Calculated properties

Within PET-OMAD-S (machine-learned potential), a sheet of SnSb2S2Te2 (-0.5% biaxial strain in its plane) (remark: without LO-TO splitting) is found to have an ω_max(Γ) of 239 cm^-1.